Task: estimate the r²SCAN-D4//ωB97X-D3(BJ) result for the gas-phase dissociation TiCl4(NMe3) → TiCl4 + NMe3 (remark: not checked against measurements).
Answer: 0 K bond dissociation energy 0.66 eV

Task: estimate the r²SCAN-D4//ωB97X-D3(BJ) result for the splitting of a free SiFBr$_3$ molecule into neutral SiFBr$_2$ and Br fragments (remark: not checked against measurements).
Answer: 0 K bond dissociation energy 3.84 eV